| formula | symmetry | method | absorption cross section per unit volume of a small sphere in water from 400 to 700 nm [μm²/μm³] | absorption cross section per unit volume of a small sphere in water from 700 to 1350 nm [μm²/μm³] |
|---|---|---|---|---|
| Sr3MgIn2 | Cmmm | r2SCAN meta-GGA | 30 | 8.4 |
| orthorhombic NbNiAs | Pnma, #62 | r2SCAN meta-GGA | 12 | 4.9 |